Calculated properties

When a neutral W-on-Mo antisite (WMo) in hexagonal W2MoN3 [#187] (supercell size: 24 atoms) is calculated with vdW-DF, the mean density of states in a window of roughly ±0.4 eV centred on EF is 0.484 states/eV per atom.